Computed values

the pre-reactive complex in the gas-phase reaction of MoI<sub>4</sub> with (CH<sub>3</sub>)<sub>3</sub>CNH<sub>2</sub> forming Mo((CH<sub>3</sub>)<sub>3</sub>CNH)I3 and HI (2S+1 = 3) was studied in ωB97X-D3(BJ), where its H–I distance (bond formed in the reaction) equals 2.80 Å and its Mayer bond order of the H–I bond formed in the reaction equals 0.02.
Within ωB97X-D3(BJ), the TS for gas-phase protolytic ligand exchange between MoI<sub>4</sub> and CH<sub>3</sub>CH(CH<sub>3</sub>)OH forming Mo(CH<sub>3</sub>CH(CH<sub>3</sub>)O)I3 with release of HI (on the triplet potential energy surface) is found to have a forming H–I bond length of 1.73 Å and a MBO(H···I) for the bond being formed of 0.74.
the MoI<sub>4</sub>···HCOOH precursor complex on the gas-phase protolysis pathway to Mo(HCOO)I<sub>3</sub> + HI (2S+1 = 3) was studied in ωB97X-D3(BJ), where its H–I distance (bond formed in the reaction) equals 2.61 Å and its Mayer bond order of the H–I bond formed in the reaction equals 0.09.